Computed values

Li2BaSn2Te4 (space group R-3m) by r2SCAN+rVV10 => magnetic moment 0.0 μB/atom
Sc2Nb4Zn (space group I4/mmm) by DFT-PBEsol => crystallographic density D_x 6.82 g/cc, signed distance to the hull of all other phases (positive above) 87 meV per atom, Fermi-level density of states 1.28 per eV per atom
SrTa4O8 (space group Cm) by DFT-r2SCAN => G 113 GPa, E 282 GPa
C12H14BN (space group P1) by DFT-HSE06 => theoretical minimum direct band gap 2.18 eV
CaFe2As2 (space group P-3m1), (01-12) surface by DFT-r2SCAN => E_surf 0.8 J m⁻²
NaOs4Sb9Te3 (space group R3), temperature: 300 by Boltzmann equation in PET-MAD, on a structure that the potential relaxed and DFT didn't => coherence fraction κ_C/κ_L at 300 K (MLIP, BTE) 3.73 %, 4ph share of the total scattering rate of heat-carrying phonons at 300 K (phonon BTE with an ML potential) 8.9 %, Λ_50 at 300 K (phonon BTE, MLIP) 78.9 nm, BTE-calculated a-axis lattice thermal conductivity κ_L at T = 300 K using a machine learning potential (MLP) 4.58 W/m·K, lattice thermal conductivity κ_b at 300 K from BTE calculations with an ML potential 4.58 W/m·K, lattice contribution to the c-axis thermal conductivity at 300 K from Boltzmann transport theory with a machine learning potential (MLP) 5.08 W/m·K
SmNiB4 (111) surface (space group Pbam), NM calculation by DFT-r2SCAN => E_surf 2.0 J m⁻²
ZnInGeAs3 (space group C2221), temperature: 300 by r2SCAN+rVV10 => maximum directional lattice thermal conductivity at 300 K from the Boltzmann transport equation with r2SCAN 13.31 W/m·K, direction-averaged phonon thermal conductivity of the isotopically pure crystal at 300 K from the Boltzmann transport equation with r2SCAN 12.45 W/m·K, relative weight of four-phonon processes in the scattering of heat-conducting phonons at 300 K (r2SCAN Boltzmann transport) 10.0 %, thermal-conductivity-weighted median phonon mean free path at 300 K from r2SCAN BTE calculations 229.2 nm, r2SCAN-BTE κ_l ∥ a at 300 K 13.17 W/m·K, r2SCAN lattice thermal conductivity κ_L in the b direction at 300 K from the phonon Boltzmann equation 10.47 W/m·K
Bi3Sb4 (space group R-3m) by r2SCAN+D4 => crystallographic density D_x 8.49 g/cc, signed distance to the hull of all other phases (positive above) 74 meV per atom, Fermi-level density of states 0.56 per eV per atom
Sc2TiN3 (space group P-3m1), double counting: fixed, bands: r2scan, kelvin: 600, wavelength: 633 by r2SCAN+DMFT at 600 K with no U on the anions and a fixed double counting, paramagnetic, from the conductivity under 0.5 eV => ħω_p (DMFT, σ(ω) integrated from 0 to 0.5 eV) 4.07 eV
MnFeSi2 (space group P2_1) by DFT-r2SCAN => bulk modulus B 194 GPa
FeSi (space group Pm-3m) by anisotropic Eliashberg theory in r2SCAN => anisotropic Migdal–Eliashberg critical temperature T_c (r²SCAN, SOC-corrected where applicable) 0.0 K